First-principles data

Formula	System	Functional	Remark	Hf 4f7/2 BE shift from the substrate signal [eV]
amorphous HfO2 with 6.7 F atoms/nm²	surface Hf atom (bonded to 3 O and 2 F, and to F of the adsorbate; 3.4 Å below the adsorbate-free surface's top heavy atom) beside reacted NF3 (split into NO (with O from the slab, with no bond to the surface) and 3 × F (on Hf)), adsorbed at a surface density of 0.84 × 10¹⁴ per cm²	HSE06 ΔSCF on r2SCAN+rVV10 geometries	its lab check passed, but had no case like this; one small patch, and a learned potential made the glass; the surface is metastable, as it has a lower form; other products may be lower; less sure for a transition metal in a compound	1.21